Calculations on Mg3ZrAu2(110) (Pmc21) (film thickness 12.1 Å) with HISS yield an E_vac − EF of 4.04 eV. Calculations on a (001)-oriented film of LaZn2In (thickness ≈ 8 Å, indices referred to the ordered cell, Sn substituted for the outermost In) with vdW-DF2 yield a near-Fermi-level density of states (DOS, window half-width ≈ 0.2 eV) of 0.392 states/eV per atom. With r2SCAN+rVV10, we obtain for a palladium substitutional on iridium (Pd_{Ir}) (13-fold site) in Ti5MnIr6 (Immm) (1/12 substitution) a near-Fermi-level density of states (DOS, window half-width ≈ 0.4 eV) of 0.640 states/eV per atom, a spin polarization near the Fermi level of -14.62 %, a cell spin magnetic moment of 5.801 μB and a max. atomic spin moment ms of 3.836 μB. With r2SCAN+D3(BJ), we obtain for YWB4(010) (Pbam) (film thickness 17.4 Å) a surface energy γ of 3.08 J/m^2. Calculations on Ga5Al2P7 (R3m) with r2SCAN meta-GGA yield a cell length a of 3.861 Å and a cell length c of 66.19 Å. With SOGGA, we obtain for a neutral vacant gallium site (Va_{Ga}) in Sc3RhGa2 (P4/mmm) (calculated in a cell of 24 atoms) a near-Fermi-level density of states (DOS, window half-width ≈ 0.4 eV) of 0.563 states/eV per atom. Calculations on a (001) film of Ta3Mo (about 11 Å thick ({332} on the underlying cubic axes), with W for the outermost Ta) with r2SCAN meta-GGA yield a near-Fermi-level density of states (DOS, window half-width ≈ 0.2 eV) of 0.742 states/eV per atom. Calculations on Sc4Ir2Si (R-3m) with v2-sregTM yield a theoretical band gap Eg of 0.00 eV. With r2SCAN meta-GGA, we obtain for ZrTiCoNiGe2 (Pm) a volumetric mass density of 7.633 g/cm3, a mean distance to the closest neighbouring atom of 2.469 Å, a cell length a of 6.407 Å, a b lattice parameter of 3.813 Å, a cell length c of 7.160 Å and a β (conventional cell) of 90.07 °. With r2SCAN+SOC, we obtain for ZrPS(100) (P4/nmm) (film thickness 5.3 Å) a near-Fermi-level density of states (DOS, window half-width ≈ 0.2 eV) of 0.330 states/eV per atom. With r2SCAN meta-GGA, we obtain for Ni17Si (Amm2) (close dopant pair) (remark: doubtful: it includes the strain energy of another functional's geometry) a defect–defect interaction energy (negative if attractive) of 0.173 eV. With SevenNet-0 (machine-learned potential), we obtain for Zr2ScFe2Cu (I4mm) a cell volume per atom of 16.4 Å³ per atom. Calculations on an aluminum substitutional on molybdenum (Al_{Mo}) (site 1 of 3) in Mo3VS3Se5 (P3m1) (1/9 substitution) with rVV10 yield a substitutional energy of 2.54 eV. Calculations on As substituting for P in Sn3PO4F3 (R3) (1 in 4) with r2SCAN+rVV10+SOC yield a substitutional energy of 3.94 eV. Calculations on the (11-20) surface of Ru2PtNiAl4 (R-3m) (4.2 Å film) with r2SCAN meta-GGA yield a mean distance to the closest neighbouring atom of 2.527 Å, a film thickness (nucleus to nucleus) of 2.227 Å and a min. internuclear distance of 2.499 Å. Calculations on Sc3Zn4Al2(110) (C2/m) (film thickness 7.7 Å) with DFT-LDA yield an E_vac − EF of 3.76 eV. Calculations on the (001) surface of Ti2As (I4/mmm) (14.1 Å film) with DFT (PBEsol) yield a surface energy γ of 1.80 J/m^2. With HSE06 hybrid DFT, we obtain for the (110) surface of ZrCd (P4/nmm) (8.7 Å film) an E_vac − EF of 3.62 eV. Calculations on a germanium substitutional on indium (Ge_{In}) in Au2In (Cmc21) (1/12 substitution) with SevenNet-0 (machine-learned potential) (remark: doubtful: it relaxed to a cell whose proportions differ from the given one's by over 8%) yield a substitutional energy of 0.63 eV. Calculations on a neutral vacant oxygen site (Va_{O}) (site 6 of 9) in La3YSc2O9 (Cm) (calculated in a cell of 45 atoms) with r2SCAN meta-GGA yield a theoretical largest spacing between adjacent energy levels near the Fermi level of 2.767 eV and a theoretical energy of the lowest unoccupied state relative to the highest occupied state of 1.160 eV. With DFT (PBEsol), we obtain for Zr3Se2 (I4/mmm) an elastic constant C33 of 60.27 GPa, an elastic constant C44 of 49.44 GPa, an isotropic Poisson ratio (VRH) of 0.219, a longitudinal sound speed in the polycrystalline material of 4.563 km s⁻¹, a speed of sound (shear waves, polycrystal) of 2.737 km s⁻¹ and a Debye temperature from elastic constants of 327.7 K. Calculations on CoNi5(11-20) (P-6m2) (film thickness 7.3 Å) with HSE06 hybrid DFT (remark: doubtful: the run may have ended in a false, metastable or unconverged electronic or spin state) yield a near-Fermi-level density of states (DOS, window half-width ≈ 0.2 eV) of 0.191 states/eV per atom, a spin polarization near the Fermi level of 17.51 % and a max. atomic spin moment ms of 2.267 μB. Calculations on Ti3FeCoIr (I4/mmm) with PET-OMat-S (machine-learned potential) yield a G_VRH of 66.50 GPa, a Young's modulus (Voigt–Reuss–Hill average) of 177.4 GPa, a maximum zone-centre vibrational frequency of the computational cell of 293.8 1/cm, an E_mix (ref. Ti3FeIr2 and Ti3FeCo2, both P4/mmm) of -19.65 meV atom⁻¹, an isotropic Poisson ratio (VRH) of 0.334 and a longitudinal sound speed in the polycrystalline material of 5.451 km s⁻¹. Calculations on a neutral O vacancy (site 2 of 5) in Ca2CrPO7 (Cm) (33-atom cell, from the pure elements) with r2SCAN meta-GGA yield a formation energy of 4.56 eV. With HSE06 hybrid DFT, we obtain for a mercury substitutional on cadmium (Hg_{Cd}) (next to 4 S) in ordered Cd0.25Zn0.75S0.75Se0.25 (P3m1) (1/8 substitution) (remark: doubtful: it includes the strain energy of another functional's geometry) a substitutional energy of 1.09 eV. Calculations on a neutral vacant aluminum site (Va_{Al}) (site 2 of 3) in Ti2CuAl3 (P3m1) (24-atom supercell, referenced to the pure elements) with DFT (PBEsol) yield a formation energy of 1.31 eV. With HSE06 hybrid DFT, we obtain for a cadmium substitutional on copper (Cd_{Cu}) in anti-ReO3 Cu3N (1/24 substitution) a theoretical energy of the lowest unoccupied state relative to the highest occupied state of 0.000 eV. With AM05, we obtain for a rhenium substitutional on magnesium (Re_{Mg}) in AlB2-type MgB2 (P6/mmm) (1/24 substitution) a near-Fermi-level density of states (DOS, window half-width ≈ 0.4 eV) of 0.226 states/eV per atom. Calculations on In4NAs2Sb (R3m) with DFT (PBEsol) yield a near-Fermi-level density of states (DOS, window half-width ≈ 0.4 eV) of 0.135 states/eV per atom. Calculations on pyrochlore-type In2Si2O7 with DFT (PBEsol) yield an isotropic Poisson ratio (VRH) of 0.318, a longitudinal sound speed in the polycrystalline material of 7.844 km s⁻¹, a speed of sound (shear waves, polycrystal) of 4.053 km s⁻¹ and a Debye temperature from elastic constants of 635.5 K. With r2SCAN meta-GGA, we obtain for a bismuth substitutional on selenium (Bi_{Se}) in ordered HgS0.5Se0.5 (I-42d) (1/10 substitution) a substitutional energy of 1.80 eV. With DFT (PBEsol), we obtain for TaW2Mo(110) (F-43m) (film thickness 11.2 Å) a near-Fermi-level density of states (DOS, window half-width ≈ 0.2 eV) of 0.676 states/eV per atom.